First-principles data

Crystal, Symmetry, Case, Functional, Remark, Result
tetragonal magnesium metal (Mg), I4/mmm, "grain-boundary-free, perfectly rough surfaces (p = 0), orientationally averaged", r2SCAN + a Boltzmann size-effect model, not checked against measurements; in this method it relaxed into a higher symmetry; the lattice has imaginary phonons at 295 K in one or more functionals, square-wire resistivity at 295 K and 5 nm linewidth 19.1 μΩ·cm; square-wire resistivity at 295 K and 10 nm linewidth 11.3 μΩ·cm; square-wire resistivity at 295 K and 20 nm linewidth 7.25 μΩ·cm; square-wire resistivity at 295 K and 50 nm linewidth 4.79 μΩ·cm
CaCu5-type YCu5, P6/mmm, "(10-11) surface orientation, in-plane transport direction orthogonal to [-12-10], no grain boundaries, purely diffuse surface scattering", r2SCAN + a Boltzmann size-effect model, not checked against measurements; its bulk resistivity comes from a calculation that missed its lab check, square-wire resistivity at 295 K and 5 nm linewidth 32.4 μΩ·cm; square-wire resistivity at 295 K and 10 nm linewidth 20.2 μΩ·cm; square-wire resistivity at 295 K and 20 nm linewidth 14.2 μΩ·cm